Calculated properties

Q: What does HSE06 on r2SCAN+rVV10 geometries give for Mn-doped rocksalt ZnO with 4.17% of the cation sites substituted (zero external stress, random alloy modelled by one Zn46Mn2O48 SQS) (remark: not checked against measurements)?
A: The E_VBM − E_VBM(wurtzite), aligned at the anions is 0.47 eV and the ΔEc relative to wurtzite (anion-aligned) is 0.25 eV.